Calculated properties

PBEsol on r2SCAN+rVV10 geometries run on perovskite SrZrO3 supercell of 8 formula units with 2 Zr replaced by In and 1 O removed, lowest arrangement found, stress-free, space group Pm, pseudocubic axes a ≤ b ≤ c (remark: not checked against measurements) finished: mean Born dynamical charge of strontium in the a direction = 2.50 e, mean Sr BEC along b = 2.46 e, avg. Sr Born effective charge (BEC, cc component) = 2.48 e, mean Born dynamical charge of zirconium in the a direction = 5.90 e, mean Zr BEC along b = 5.77 e, avg. Zr Born effective charge (BEC, cc component) = 5.73 e
HSE06 on r2SCAN geometries run on a-InGaO (In:Ga = 2:1), O atom (bonded to 2 In and 1 Ga; 3.05 Å from the defect) at interstitial H (charge +1; as a hydroxyl; nearest metals In at 2.5 Å, Ga at 2.6 Å, In at 2.6 Å, Ga at 2.8 Å and In at 2.8 Å) (remark: such values missed their lab check; a learned potential made the glass) finished: electric quadrupole coupling constant C_Q of the O-17 nucleus = 5.05 MHz